substrate-free Hf0.5Zr0.5O2 film 6 cation layers thick, cut parallel to the (010) plane of the monoclinic P21/c crystal, Hf and Zr ordered in alternating planes, 1 × (O → NH) per face per 27 Å² surface cell; HSE06 on r2SCAN+rVV10 geometries (remark: not checked against measurements); E_surf (mean of both faces, relative to the crystal and free NH3 and H2O at 0 K) 2.0 J/m2; E_rel w.r.t. bulk monoclinic P21/c, NH3(g) and H2O(g) at 0 K 556.5 meV per cation; substitution energy relative to the clean slab, per O replaced by NH, with NH3 as reactant and H2O as by-product (negative if exothermic) 1.093 eV
unsupported 6-cation-layer ZrO2 (001) slab cleaved from the tetragonal P42/nmc phase, Miller indices referred to a 3.6 × 3.6 × 5.2 Å cell, NH substituted for O, 2 per 26 Å² surface cell on each side; PBEsol on r2SCAN+rVV10 geometries (remark: not checked against measurements); E_surf (mean of both faces, relative to the crystal and free NH3 and H2O at 0 K) 2.6 J/m2; E_rel w.r.t. bulk monoclinic P21/c, NH3(g) and H2O(g) at 0 K 786.8 meV per cation; parent-crystal ΔE vs. bulk monoclinic (P21/c) 78.7 meV per cation; substitution energy relative to the clean slab, per O replaced by NH, with NH3 as reactant and H2O as by-product (negative if exothermic) 1.032 eV
unsupported 8-cation-layer HfO2 (110) slab cleaved from the tetragonal P42/nmc phase, Miller indices based on a 3.6 × 3.6 × 5.2 Å unit cell, relaxed in-plane lattice constants, areas taken before relaxation, unpassivated; one-shot HSE06 on r2SCAN+rVV10 orbitals and geometries (remark: not checked against measurements); E_surf (mean of both faces) 1.7 J/m2; energy difference E − Em (m: bulk monoclinic P21/c phase) 490.9 meV per cation; parent-crystal ΔE vs. bulk monoclinic (P21/c) 155.5 meV per cation